crystal & case & functional & remark & result \\
\hline
zircon-type ZrSiO4 & Al interstitial, chemical potentials referenced to the elemental phases & r²SCAN with HSE06 band edges & a lower state may be missing; an unsure finite-size correction; not checked against measurements & E_form (EF at midgap) -0.15 eV; ground-state defect charge for EF − EV = Eg/2 3 e \\
amorphous In-Zn-O with In:Zn = 1:3 & O atom (bonded to 1 In and 3 Zn; 3.40 Å from the defect) at an O vacancy with one H 3.2 Å away (charge -1; as H on metal; the missing O was bonded to 4 Zn; the metals nearest to the vacant site are Zn at 1.5 Å, Zn at 1.6 Å, Zn at 2.0 Å, Zn at 2.7 Å and Zn at 3.2 Å) & DFT (r2SCAN) & such values missed their lab check; a learned potential made the glass; it may ionize in a larger cell; metals trap two of the electrons, and in HSE06 such forms are almost never as stable as charge +1 & C_Q(¹⁷O) 3.84 MHz; quadrupole asymmetry parameter η 0.30 \\